ωB97M-V on a saddle from the learned potential OrbMol-v2 predicts that the gas-phase ligand exchange Ir(EtCp)(CO)2 + AlH3 → IrH(CO)2 + AlH2(EtCp) (remark: not checked against measurements; DFT didn't confirm this saddle) has an electronic energy of the transition structure in step 2 of the 2-step singlet mechanism referenced to the isolated reactants of -46.9 kJ/mol. ωB97M-V on a saddle from the learned potential OrbMol-v2 predicts that the gas-phase ligand exchange TaCp(CO)4 + Al(CH3)3 → Ta(CH3)(CO)4 + Al(CH3)2Cp (remark: not checked against measurements; DFT didn't confirm this saddle) has a saddle-point electronic energy on the singlet PES relative to the reactant asymptote of 263.3 kJ/mol. PBE0-D3(BJ) on a saddle from the learned potential OrbMol-v2 predicts that the gas-phase protolysis WH2Cp2 + HBr → WH2CpBr + CpH (remark: not checked against measurements; DFT didn't confirm this saddle) has a saddle-point electronic energy on the singlet PES relative to the reactant asymptote of 112.6 kJ/mol. PBE0-D3(BJ) on a saddle from the learned potential OrbMol-v2 predicts that the gas-phase oxidative addition TaHCp2 + Si2H6 → TaH(SiH3)2Cp2 (remark: not checked against measurements; DFT didn't confirm this saddle; strong spin-orbit coupling is left out) has an E(TS) − E(separated reactants), triplet path of 86.6 kJ/mol. r2SCAN-D4 on a saddle from the learned potential OrbMol-v2 predicts that gas-phase ligand exchange between Ta(CH3)3Cl2 and Zn(C2H5)2 to form Ta(C2H5)(CH3)3Cl and Zn(C2H5)Cl (remark: not checked against measurements; DFT didn't confirm this saddle) has a saddle-point electronic energy on the singlet PES relative to the reactant asymptote of 19.7 kJ/mol. ωB97M-V on a saddle from the learned potential OrbMol-v2 predicts that the gas-phase ligand exchange Ni(CH2CHCH2)Cp + Al(N(CH3)2)3 → Ni(N(CH3)2)Cp + Al(CH2CHCH2)(N(CH3)2)2 (remark: not checked against measurements; DFT didn't confirm this saddle) has an electronic energy of the transition structure in step 1 of the 2-step singlet mechanism referenced to the isolated reactants of -13.4 kJ/mol.